| Formula | Symmetry | System | Functional | Remark | Result | expt. |
|---|---|---|---|---|---|---|
| BiNbSe₄ | - | isolated sheet, -1.5% in-plane uniaxial strain perpendicular to the shortest lattice vector | DFT (PBE) | - | E_strain 1.916 meV atom⁻¹; σ2D (uniaxial, tensile positive) -0.924 N/m | - |
| NbSeTe | P6₃mc | - | PBE+D3(BJ) | - | lowest q = 0 optical phonon frequency ν_opt (minus sign if imaginary) 19.72 1/cm | - |
| double perovskite MgLa₂TiO₆ | - | under uniaxial strain of +3% in the [100] direction | HSE06 hybrid DFT | - | calculated energy gap 4.68 eV | - |
| FeCoPdAu | Pmmm | in the FeCoPdNi lattice | DFT (PBEsol) | - | net spin moment 1.19 μ_B/atom | - |
| InAlGe | P6₃/mmc | at a pressure of 2 GPa | DFT (PBE) | doubtful | D(E) averaged from about 0.2 eV below to about 0.2 eV above EF 0.412 states/eV per atom | - |
| Cd₅S₄Se | Cm | - | GLLB-SC | - | hole effective mass (harmonic mean over directions) 0.405 m₀ | - |
| In₂GaAlO₆ | P6̄m2 | at a pressure of 6 GPa | DFT (PBE) | - | lowest q = 0 optical phonon frequency ν_opt (minus sign if imaginary) 87.82 1/cm | - |
| Cs₂CuScCl₆ | P3̄m1 | - | DFT (PBE) | - | volume 29.2 Å³/atom | - |
| MgHgSeTe | R3m | under uniaxial strain of -1.5% in the [11̄00] direction | GW (G₀W₀@PBEsol) | - | calculated min. direct gap 0.772 eV | - |
| Sn2OF2 | C2/m | +0.5% biaxial strain in the (001) plane | rev-vdW-DF2 | doubtful: the k-points may have missed a band edge, or a crossing of bands | hole effective mass (harmonic mean over directions) 0.940 m₀ | - |
| KLaRu2O6 | P4/mmm | +3.6% shear strain between [110] and [001] | DFT (PBEsol) | - | D(E) averaged from about 0.2 eV below to about 0.2 eV above EF 0.684 states/eV per atom; DOS spin polarization near EF 7.31 %; E_strain 3.392 meV atom⁻¹; shearing stress 2.538 GPa | - |
| rocksalt CaO | Fm3̄m | at a pressure of 0.5 GPa | DFT-LDA | - | effective mass of electrons 0.52 m₀ | CaO (phase not stated) at ambient pressure: electron mass 0.68 m_e (700 to 800 K, polaron, Hall mobility) |